Computed values

| compound | space group | case | theory | remark | result | expt. |
|---|---|---|---|---|---|---|
| LiBiS<sub>2</sub> | R-3m, no. 166 | under biaxial strain of -0.75% in the (0001) plane | HSE06 hybrid DFT | - | calculated band-gap energy 2.07 eV | - |
| ordered Sn<sub>0.5</sub>Ge<sub>0.5</sub>Se<sub>0.75</sub>Te<sub>0.25</sub> | Pm, no. 6 | - | TASK | - | directionally averaged hole effective mass (harmonic mean) 0.453 m₀ | - |
| PbO<sub>2</sub> | I4<sub>1</sub>/amd, no. 141 | - | r2SCAN meta-GGA | - | E<sub>form</sub> -0.89 eV atom⁻¹ | PbO2 (P42/mnm): formation enthalpy = -274 kJ/mol, or -0.947 eV/atom (298 K) |
| Sc4Zr3TiIn4 | C2/m | - | PET-OMat-S (machine-learned potential) | - | K<sub>0</sub> 79 GPa | - |
| Mg2Ge2PBiAs2 | C2 | - | MS2 | - | calculated band-gap energy 0.83 eV | - |
| Cs<sub>2</sub>LaLuS<sub>4</sub> | P-3m1, no. 164 | - | HSE12 | - | calculated direct band gap 3.853 eV | - |
| SrS<sub>2</sub> | I4/mcm, no. 140 | P = 3 GPa | HSE06+BSE | - | RI at 589 nm (incl. excitons) 2.491 | - |
| Sr<sub>6</sub>Pb<sub>2</sub>SO | Fm-3m, no. 225 | - | AM05 | - | K<sub>0</sub> 36 GPa | - |
| LaAuMn2 | R3m | - | revTPSS | not the ground state; doubtful: it includes the strain energy of another functional's geometry | E<sub>form</sub> 0.13 eV atom⁻¹ | - |
| monoclinic PbPtO₄ | P2/m, No. 10 | - | r²SCAN-L | - | mean atomic volume 12.6 Å³/atom | - |
| YCuAs | P-6m2, no. 187 | - | r2SCAN meta-GGA | - | volumetric mass density 6.644 g/cm3; mean distance to the closest neighbouring atom 2.585 angstrom; a-axis lattice constant 4.051 angstrom; c lattice constant 3.999 angstrom; average distance from the Cu site to its 3 nearest neighbors 2.339 angstrom | - |
| scheelite LuNbO<sub>4</sub> | I4<sub>1</sub>/a, no. 88 | under biaxial strain of +0.5% in the (001) plane | PET-MAD-S 1.6 (machine-learned potential) | - | mean atomic volume 11.9 Å³/atom | - |